ordered Si0.5Ge0.5 (space group P-3m1), -0.75% equibiaxial strain in (0001) | TPSS | V/N: 20.9 Å³/atom
CsYSnCl6 (space group P312), -2.25% equibiaxial strain in (0001) | r2SCAN+SOC | V/N: 37.6 Å³/atom
Ge3Si2C (space group I-4m2), pressure: 10 GPa | GFN1-xTB (tight binding) | V/N: 18.0 Å³/atom
Al3GaSnSb2Te (space group Cm) | DFT (PBEsol) | V/N: 29.5 Å³/atom
CoPS (space group P213) | HSE06 hybrid DFT | V/N: 13.0 Å³/atom
ordered YSc0.5In0.5N2 (space group Cmmm) | r2SCAN meta-GGA | V/N: 13.4 Å³/atom
PtAg5 (space group P4/mmm) | PET-OMAD-S (machine-learned potential) | V/N: 16.3 Å³/atom